Calculated properties

formula & space group & case & theory & calculated band gap [eV] & observed \\
\hline
TaNi₃ & Pmma & - & DFT-r2SCAN & 0.00 & - \\
BaSnCl₆ & P6₃/m & - & DFT-HSE06 & 4.00 & - \\
Cs₃BO₃ & C2 & without spin polarization & DFT-PBE & 1.42 & - \\
ZrCl₄ & P2/c & - & DFT-HSE06 & 4.93 & - \\
NbI₃ & P6₃/mcm & - & DFT-r2SCAN & 0.30 & - \\
K₂NaAgF₆ & Fm-3m & - & DFT-HSE06 & 2.88 & - \\
RbAg₂PS₄ & I-42m & - & r²SCAN+rVV10 & 1.55 & - \\
Pb₃V₂O₈ & R-3m & - & DFT-HSE06 & 4.31 & - \\
BaPbLaFeO₆ & P2₁ & - & r²SCAN+U & 1.46 & - \\
Si₄P₃H₇ & P31m & - & DFT-HSE06 & 3.32 & - \\
Nb₃Os₅H₂ & Cmmm & - & DFT-r2SCAN & 0.00 & - \\
Cd₂GeSe₄ & I-4 & - & an optimally tuned hybrid with spin-orbit coupling & 2.20 & - \\
KDA (KH₂AsO₄) & I-42d & - & an optimally tuned hybrid with spin-orbit coupling & 8.29 & - \\
Sr₂CuTiO₅ & P4mm & - & r²SCAN+U & 0.34 & - \\
Mn₂BeP₂ & Ibam & - & DFT-r2SCAN & 0.63 & - \\
Tl3SbS3 & R3m & - & r²SCANh & 2.26 & band gap 1.48 eV (direct) \\